Simulation summary

RuPt in Pmma (keeping the RuRh lattice) was studied in HSEsol, where its density of states within about 0.2 eV of the Fermi level equals 0.955 states/eV per atom and its mean Fermi velocity equals 4.035 10⁵ m/s.
Tl2PBi in I-42d (on the lattice of In2PBi) was studied in r²SCAN+SOC, where its density of states within about 0.2 eV of the Fermi level equals 0.092 states/eV per atom.
Within PBEsol, HfPdSi in P-62m is found to have a density of states within about 0.2 eV of the Fermi level of 0.379 states/eV per atom, a shear modulus (Hill average) of 85.39 GPa, a Young's modulus (Hill average) of 221.7 GPa, an energy relative to the Pnma structure of 47.93 meV/atom, a Poisson's ratio (Hill average) of 0.298 and a longitudinal speed of sound in a polycrystal of 5.206 km/s.
Ti3TaNi2 in Fmm2 was studied in PBEsol, where its density of states within about 0.2 eV of the Fermi level equals 1.119 states/eV per atom, its shear modulus (Hill average) equals 37.15 GPa, its Young's modulus (Hill average) equals 104.0 GPa, its Drude plasma energy (mean over directions) equals 2.751 eV, its resistivity times mean free path, ρλ (mean over directions) equals 13.77 10⁻¹⁶ Ω m² and its Poisson's ratio (Hill average) equals 0.399.
Within PBEsol, Ti2VSi3 in Amm2 (pressurized to 8 GPa) is found to have a density of states within about 0.2 eV of the Fermi level of 0.613 states/eV per atom.
Within PBEsol, LaPdIn2Si in Imm2 is found to have a density of states within about 0.2 eV of the Fermi level of 0.260 states/eV per atom.
Ti2PtIrCu2Al2 in P-4m2 was studied in PBEsol (remark: doubtful: the average over energy may be far from the value at the Fermi level itself, and can even change the other way), where its density of states within about 0.2 eV of the Fermi level equals 0.632 states/eV per atom.
Cu2ZnGeSeSTe2 in Cm was studied in PBEsol, where its density of states within about 0.2 eV of the Fermi level equals 0.113 states/eV per atom.
Y2GaTe in R-3m (keeping the La2GaTe lattice) was studied in r2SCAN, where its density of states within about 0.2 eV of the Fermi level equals 0.519 states/eV per atom, its mean Fermi velocity equals 4.368 10⁵ m/s, its Drude plasma energy (mean over directions) equals 2.959 eV, its Drude plasma energy (in the basal plane) equals 3.514 eV, its Drude plasma energy (along c) equals 1.249 eV and its resistivity times mean free path, ρλ (mean over directions) equals 26.70 10⁻¹⁶ Ω m².
Within r²SCAN+rVV10, LaPtSn in P-6m2 is found to have a density of states within about 0.2 eV of the Fermi level of 0.444 states/eV per atom and a mean Fermi velocity of 4.897 10⁵ m/s.
TiZr5C3 in R3 was studied in r²SCAN+SOC, where its density of states within about 0.2 eV of the Fermi level equals 0.600 states/eV per atom.
Au3In in Pm-3m was studied in mBEEF, where its density of states within about 0.2 eV of the Fermi level equals 0.294 states/eV per atom and its mean Fermi velocity equals 12.52 10⁵ m/s.
Sc3Ge in Pm-3m was studied in TPSS, where its density of states within about 0.2 eV of the Fermi level equals 1.738 states/eV per atom and its mean Fermi velocity equals 2.058 10⁵ m/s.
NbRuMo2 in F-43m was studied in PBEsol, where its density of states within about 0.2 eV of the Fermi level equals 0.973 states/eV per atom, its shear modulus (Hill average) equals 101.6 GPa, its Young's modulus (Hill average) equals 270.4 GPa, its elastic constant C11 equals 412.7 GPa, its elastic constant C12 equals 193.5 GPa and its elastic constant C44 equals 96.57 GPa.
Within r²SCAN+SOC, Co2Fe7 in P-31m is found to have a density of states within about 0.2 eV of the Fermi level of 1.547 states/eV per atom.
Within BLYP, NiAu5 in Cmmm is found to have a density of states within about 0.2 eV of the Fermi level of 0.431 states/eV per atom.